Simulation summary

compound; symmetry; method; result
Ir2Ga; P2/m; DFT-r2SCAN; "plasma energy 5.84 eV; r.m.s. Fermi speed 6.50 ×10⁵ m/s; resistivity–mean free path product (ρλ) 9.84 ×10⁻¹⁶ Ω m²; plasma frequency along the direction where it is lowest 4.76 eV; largest principal plasma frequency 6.66 eV; product of resistivity and electron mean free path along the most favourable axis 7.43 ×10⁻¹⁶ Ω m²"
SrMnGa3; I-4m2; DFT-r2SCAN; "average net Bader charge per Sr atom 1.36 e; average net Bader charge per Mn atom 0.37 e; average net Bader charge per Ga atom -0.57 e"
Na3AmCl6; R3; r2SCAN+rVV10; Am magnetic moment 5.73 μ_B
BaPdP; P21/c; r2SCAN+rVV10; enthalpy of formation -1.10 eV atom⁻¹
CuZrNS; R-3m; DFT-r2SCAN; "average net Bader charge per Cu atom 0.50 e; average net Bader charge per Zr atom 2.32 e; average net Bader charge per N atom -1.69 e; average net Bader charge per S atom -1.13 e"
YRuGe2; Immm; DFT-r2SCAN; "wavelength of the reflectance dip 480 nm; reflectivity at the dip 40 %"
KCu2SnF8; P-1; r2SCAN+U; "saturation magnetization 0.065 T; electron spin polarisation at εF -100 %"
Sr2Cu(HSeO3)2(SeO3)2; P-1; r2SCAN+U; "electron occupation of the 3d subshell per copper atom 9.2; copper 3d band centre (filled states only, valence band top at zero) -3.23 eV; electron occupation of the 1s subshell per hydrogen atom 0.3; hydrogen 1s band centre (filled states only, valence band top at zero) -6.61 eV; electron occupation of the 4p subshell per selenium atom 2.1; selenium 4p band centre (filled states only, valence band top at zero) -4.67 eV"
La2CoCuZn; P21/m; DFT-r2SCAN; "optical absorption per unit volume of a small spherical particle in water between 400 and 700 nm 16 μm²/μm³; optical absorption per unit volume of a small spherical particle in water between 700 and 1350 nm 4.5 μm²/μm³"
Ag3Mg4Mo6O24; P-1; DFT-r2SCAN; "elastic constant C44 30.3 GPa; elastic constant C55 24.3 GPa; elastic constant C66 22.0 GPa; elastic constant C14 -7.3 GPa; elastic constant C15 -4.6 GPa; elastic constant C16 -7.4 GPa"
Rb2CeNpS6; Fm-3m; r2SCAN+rVV10; maximum spin moment within an atomic sphere 1.58 μ_B
BaGa4O7; P63/m; DFT-r2SCAN; splitting of the top two valence bands 0.00 eV
Ca3Pd3Sn; Cmcm; DFT-r2SCAN; "interband contribution to ε2 at 0.5 eV 78; interband contribution to ε2 at 0.75 eV 54; interband contribution to ε2 at 1 eV 33; interband contribution to ε2 at 1.25 eV 22; interband contribution to ε2 at 1.5 eV 17; interband contribution to ε2 at 2 eV 8.5"
Rb3U3Ge2O13; P-62c; r2SCAN+U; "electron occupation of the 4s subshell per germanium atom 0.5; germanium 4s band centre (filled states only, valence band top at zero) -8.20 eV; electron occupation of the 4p subshell per germanium atom 1.0; germanium 4p band centre (filled states only, valence band top at zero) -5.09 eV; electron occupation of the 2p subshell per oxygen atom 4.8; oxygen 2p band centre (filled states only, valence band top at zero) -2.95 eV"
C21H14N2O; P21; DFT-HSE06; calculated band gap 3.21 eV
Fr2WOCl5; I4mm; r2SCAN+U+rVV10; cell volume per atom 30.0 Å³ per atom